Antisite disorder in Al2Sc in Fd-3m (long-range order parameter 0.76, where 1 is ordered and 0 random) was studied in LDA on PBEsol geometries, where its density of states at the Fermi level equals 0.65 states/(eV atom) and its energy per atom relative to the perfect crystal equals 0.132 eV per atom.

Within r²SCAN + T-matrix and Boltzmann transport, Ta on B's site in zinc-blende BP in F-43m (charge +2, Ta relaxed off the site, no free-carrier scattering) (remark: this method missed its lab check on dopants that give free carriers; rough, as it's largely extrapolated to long waves) is found to have a phonon thermal conductivity at 300 K and a defect density of 1 × 10²¹ cm⁻³ of 25.1 W m⁻¹ K⁻¹.